r²SCAN run on CaBePH (P3m1) finished: shear modulus = 62 GPa, Young's modulus = 145 GPa